Ti8Si5Ge3 (space group P2/m), +4.5% biaxial strain in the (001) plane, other dimensions held by DFT (PBEsol) => electronic density of states near the Fermi level (within about 0.4 eV) 0.660 states/eV per atom, strain energy Es 47.46 meV atom⁻¹, mean in-plane stress (negative in compression) 10.21 GPa
cubic Si (space group Ia3̄, cubic), at 1.5 GPa by DFT (PBE) => unit-cell edge length a 6.618 Å, volumetric mass density 2.574 g/cm3, ⟨dNN⟩ 2.342 Å, shortest Si nearest-neighbour distance 2.342 Å, longest center-to-vertex distance in the Si coordination polyhedron 2.379 Å, volumetric change -1.977 %; vs lab value: Si (Si-III (gamma), cubic, Ia-3): density 2.559 g/cm³ (metastable, after pressure release); Si (bc8, Ia-3) at ambient pressure: a = 6.636 Å
monoclinic Hf1 O8 Ru2 Ti1 (space group P2/m, monoclinic) by LAK => electronic density of states near the Fermi level (within about 0.4 eV) 0.594 states/eV per atom
SrCaTi2O6 (space group P4/mmm) by LDA+U (remark: doubtful) => reciprocal of the direction-averaged inverse hole effective mass 1.118 m₀